First-principles data

reaction Al(hfac)Cl* → AlCl* + hfac* on Al/Cu-terminated η2-CuAl(001) (axes b < c < a), hfac: hexafluoroacetylacetonate
functional: rev-vdW-DF2
remark: the saddle has no imaginary mode on a rigid slab; the barrier may be too low, as DFT didn't follow the whole path
Al-O distance in the transition state (breaking bond): 4.03 Å
net Bader charge on the adsorbate in the transition state: -2.16 e
zero-point correction to the forward barrier: -0.05 eV